Simulation summary

Crystal; Space group; Method; Result
Ni2AuSi; I4/mcm, no. 140; optB86b-vdW; density of states within about 0.4 eV of the Fermi level 0.539 states/eV per atom
Pb2HfO6; P-31m, no. 162; r²SCANh; theoretical band gap 2.35 eV
ordered Ga2Se0.5S2.5; Cm, no. 8; HSE06+D3(BJ); "hole mass (harmonic mean over directions) 0.592 m_e; highest zone-centre vibration of the computed cell 408.8 cm⁻¹; energy of mixing from Ga2S3 and Ga2Se3 in the Cmc21 structure 8.681 meV/atom"
Ru2SrGeAs; I4mm, no. 107; DFT (LDA); formation energy -0.62 eV per atom